Calculated properties

Calculations on the gas-phase ion-pair formation e⁻ + GaMe2(SH) → GaMe(SH)⁺ + CH3⁻ + e⁻ with PBE0-D3(BJ)//ωB97X-D3(BJ) (remark: not checked against measurements) yield a thermodynamic threshold (T = 0 K) of 9.78 eV.
Calculations on Ti on the Al site at the (101)[010] symmetric tilt grain boundary in θ-CuAl2 (1 solute atom per 0.92 nm²) with DFT-r2SCAN (remark: not checked against measurements; a lower structure of the clean boundary exists) yield a free-surface minus interface segregation energy per solute atom (Rice-Wang, negative = embrittling), with the most stable site on either fracture surface of 0.25 eV, a change in work of separation per area, solute in the most favourable surface site on either side of the fracture of 0.04 J/m2 and a ΔE_seg,surf vs substitutional site in bulk CuAl2, most stable site on either fracture surface, negative if bound of 0.13 eV.
Calculations on the initial uptake of MoCl5 after the inhibitor 3-hexyne (100 Pa; a layer with a one-molecule gap in each cell wherever it stays) on bare Mo(110) versus hydroxylated monoclinic ZrO2(-111), with 4.5 bridging OH per nm² (precursor pressure of 10 Pa) with transition-state theory on rev-vdW-DF2//r²SCAN+rVV10 (no better than guessing on published processes) (remark: this method missed its lab check on sticking probabilities; first steps on ideal surfaces, not a film's selectivity; this approach missed its lab check on selectivity; uptake on Mo(110) may be too high; uptake on ZrO2 is rough) yield a log10(R_Mo(110)/R_ZrO2) for uptake at 250 °C of 0.0, a log10(R_Mo(110)/R_ZrO2) for uptake at 400 °C of 0.0 and a log10(R_Mo(110)/R_ZrO2) for uptake at 550 °C of 0.0.
Calculations on the reaction O-H* + Ru(chd)(CO)3 → O-Ru(CO)3(chd·H)* (Ru(chd)(CO)3 = tricarbonyl(1,3-cyclohexadiene)ruthenium) on β-Si3N4(0001) with surface group densities of 6.0 nm⁻² (OH) and 6.0 nm⁻² (NH) (1.50 nm² supercell) with rev-vdW-DF2//r²SCAN+rVV10 (remark: not checked against measurements; the slab has a lower form) yield an energy of the adsorbed products relative to the separated reactants of 0.10 eV.
With r²SCAN with semicore states, we obtain for an In atom (bonded to 6 O at 2.11 to 2.41 Å) in amorphous InGaZnO4 (a-InGaZnO4) (no defects, quench #3) (remark: such values missed their lab check, which had only other elements; a learned potential made the glass; the sign means little, as η is near 1) a ¹¹⁵In NMR quadrupolar coupling parameter C_Q of 234 MHz.
With optB88-vdW//rev-vdW-DF2, we obtain for the reaction Ti(N(CH3)2)(Cp)* → Ti(Cp)* + N(CH3)2* on Si-terminated C54-TiSi2(111) (remark: the same calculation in rev-vdW-DF2 missed its lab check) a forward activation barrier from the adsorbed reactant of 0.49 eV.
With ωB97M-V//ωB97X-D3(BJ), we obtain for the gas-phase dissociation GeMe(OMe)⁻ → Ge(OMe) + CH3⁻ (remark: not checked against measurements) a ΔE of dissociation at 0 K of 3.07 eV.
Calculations on gaseous WO(OMe) (name: methoxooxotungsten) with binary-encounter-Bethe (BEB) theory on Hartree-Fock orbitals with an ωB97M-V threshold (remark: not checked against measurements; Hartree-Fock's electronic state may differ from DFT's) yield a Maxwell-averaged electron ionisation rate coefficient ⟨σv⟩ at Te = 2 eV of 2.9e-16 m³/s, a Maxwell-averaged electron ionisation rate coefficient ⟨σv⟩ at Te = 3 eV of 2.1e-15 m³/s, a Maxwell-averaged electron ionisation rate coefficient ⟨σv⟩ at Te = 5 eV of 1.3e-14 m³/s and a Maxwell-averaged electron ionisation rate coefficient ⟨σv⟩ at Te = 10 eV of 6.7e-14 m³/s.
Calculations on an O atom (bonded to H and C, and to Mg of the surface; donating an H bond to O) of intact adsorbed acetylacetone (enol) on clean MgO(100) (surface coverage 0.71 nm⁻²) with r²SCAN ΔSCF on r²SCAN+rVV10 geometries (remark: not checked against measurements; at best metastable, as a reacted form is lower; less sure, as electrons probably drifted into a level that the hole pulls down) yield a core-level O 1s binding-energy shift (relative to O bonded to H and C in gaseous Hacac) of -0.08 eV and a final-state (screening) part of the O 1s shift (relative to O bonded to H and C in gaseous Hacac) of -1.03 eV.
With DFT (LDA), we obtain for t-HfO2:Ga (P42/nmc) with 18.8% Ga on the cation sublattice and 4.69% charge-compensating V_O on the O sublattice (cell and ions relaxed to zero stress, single Hf26Ga6O61 SQS cell) (remark: not checked against measurements; the tetragonal cell is distorted, and is tetragonal only on average) a tr(ε∞)/3 of 4.91.
With DFT-HSE06, we obtain for the K interstitial in 4H-SiC a r_min(K–C), charge state q = +1 of 2.18 Å.
With DFT-HSE06, we obtain for B on Si's site next to a vacancy of O in alpha-quartz SiO2 (space group P3221) (in its lowest form at each charge) (remark: the supercell may bias an open shell's anisotropy; not checked against measurements) a ΔEf (q = 0) at a hydrostatic volume change ΔV/V0 = -1.5% of -29 meV, a ΔEf (q = 0) at a hydrostatic volume change ΔV/V0 = +1.5% of 28 meV, a change in defect formation energy at -2% biaxial strain in the (001) plane for charge state 0 of -93 meV, a change in defect formation energy at +2% biaxial strain in the (001) plane for charge state 0 of 64 meV, an E_form(ε = -1%) − E_form(ε = 0), uniaxial σ ∥ [100], q = 0, lowest-energy orientation of -37 meV and an E_form(ε = +1%) − E_form(ε = 0), uniaxial σ ∥ [100], q = 0, lowest-energy orientation of -1 meV.
With rev-vdW-DF2 on r²SCAN+rVV10 geometries, we obtain for free-standing monolayer h-BN with a four-atom hole (one N and its three neighbours) whose 6 rim atoms are O-substituted, plus one adsorbed Na atom (remark: the same calculation in r2SCAN+rVV10 missed its lab check) an adsorption energy at the most stable site, relative to the isolated atom (positive = bound) of 0.95 eV and an energy of the lowest-energy site referenced to the adatom on the pristine sheet of -0.80 eV.
With RPBE on rescaled r²SCAN geometries, we obtain for an unsupported (101) film with a thickness of 1.78 nm, made of WSi2 (space group I4/mmm, tetragonal) (slab of 18 atomic planes cleaved to leave Si 0.99 Å above the underlying W plane on each face, conduction along [1-1-1] at 300 K) (remark: not checked against measurements) a ballistic Landauer conductance per width of 7.79 G₀/nm, a ballistic conductance per unit area of 0.335 ×10¹⁵ S/m², a ballistic G/A as a fraction of the bulk value of 2.10 and an electrical conductivity normalized to the bulk value for the same constant relaxation time of 0.909.
With RPBE, we obtain for a single Cu adatom at a B-type step on Cu(111) with 50% Ru in the edge row, at every other site (remark: the added element's arrangement is assumed) a relative energy of the lower-edge step site (terrace = 0) of -0.702 eV.
Calculations on the Cu–vacancy pair moving on the Ti sublattice in alpha-Ti (path: the lowest for long-range travel within one plane) with RPBE yield a migration barrier Em of 0.76 eV.
Calculations on the reaction Al(CH3)2* + F* → Al vacancy + AlF(CH3)2(g) at a top Al atom (originally bonded to 5 F) on α-AlF3(11-20) (1.39 nm² cell) with rev-vdW-DF2//r²SCAN+rVV10 (remark: not checked against measurements; a state may be metastable) yield an etch product desorption energy of 2.16 eV.
Calculations on CoZr6As2 (space group P-62m, hexagonal) (r2SCAN-relaxed structure) with HSE06 + Boltzmann transport with a constant mean free path (remark: the same calculation in r2SCAN missed its lab check; so anisotropic that a polycrystal's value can lie far from the mean) yield a single-band carrier concentration at 295 K from the absolute value of the mean RH of 1.47 ×10²² cm⁻³ and a ratio of Hall mobility to mean free path (in nm) at 295 K of 2.61 cm²/(V s).
With HSE06 on r²SCAN geometries, we obtain for interstitial H (charge 0; as a hydroxyl; nearest metals Ga at 2.4 Å, Zn at 2.5 Å, Ga at 2.6 Å, Zn at 2.7 Å and Zn at 2.8 Å) in amorphous ternary oxide containing gallium and zinc in a mole ratio of 1 to 2 (remark: not checked against measurements; a learned potential made the glass; this form is never the stable one in HSE06) an RMS field spread σB of the whole In, Ga and H EPR hyperfine pattern about its center of gravity of 73.6 mT, a standard deviation of the full EPR spectrum due to In, Ga and H hyperfine splittings excluding the largest-contributing nucleus of 0.8 mT and a spin participation ratio (as a fraction of a cell of about 160 atoms) of 0.041.
With r²SCAN+rVV10, we obtain for SiH2Cl2(ads) on clean Pt(111) (coverage 0.94 per nm², reacted: split into SiCl2 (on Pt) and 2 × H (on Pt), 2 Si-H bonds opened) (remark: this method missed its lab check) a reactive adsorption energy from the gas (negative if exothermic) of -3.38 eV.
Calculations on one HCl molecule in amorphous SiC:H with a hydrogen content of 42 at.% (simulation cell Si40C44H60) with transition-state theory on rev-vdW-DF2 on r²SCAN+rVV10 geometries (remark: not checked against measurements; the glass is a bond-switching model; for the intact gas, which may also react with the glass; uncertain by an order of magnitude or more; a real film may be far more permeable; in some cells a lower path may be missing, or the gas reacts beyond the saddle) yield a decadic logarithm of the gas permeability coefficient in mol/(m s Pa), low-concentration limit, 25 °C, median of 5 model cells of -52.7, a decadic logarithm of the gas permeability coefficient in mol/(m s Pa), low-concentration limit, 200 °C, median of 5 model cells of -39.0 and a decadic logarithm of the gas permeability coefficient in mol/(m s Pa), low-concentration limit, 400 °C, median of 5 model cells of -32.1.
With r²SCAN+rVV10, we obtain for the etch step (*Ge)2GeCl2 → the surface without it + GeCl2(g) (GeCl2 leaving; once the site has reacted with 1 Cl2) on Ge(100)-(2×1) slab fully Cl-capped at the dimers, one Cl per dimer atom (1.28 nm² surface cell) (remark: this method missed its lab check on desorption; includes the strain of a crowded layer) an energy of reaction with the products at infinite separation of 0.99 eV and an energy of the desorbed gaseous product relative to its adsorbed state of 0.34 eV.
With RPBE-D3//r²SCAN+rVV10, we obtain for HNMe2 adsorbed on bare In0.5Ga0.5As(110) (0.69 intact molecules per nm²) (remark: the same calculation in r2SCAN+rVV10 missed its lab check; the alloy is an ordered stand-in) a binding energy to the surface (negative if bound) of -1.20 eV.
With CCSD(T)//ωB97X-D3(BJ), we obtain for the reaction SiHBr2I(g) → SiHBrI(g) + Br(g) (remark: not checked against measurements) a ΔE_diss(0 K) of 3.78 eV.